Simulation summary

CaCdAsCl in R-3m was studied in rVV10, where its volume equals 25 Å³/atom.